First-principles data

RPBE run on O diffusion along the coincidence interface of W(001) with TiN(001), matched at 8:9 surface cells, rotated by 45°, TiN strained by -0.2% and -0.2% (remark: the same calculation in r2SCAN missed its lab check; an idealized interface) finished: segregation energy relative to the most stable site in bulk W (negative = favourable) = -3.64 eV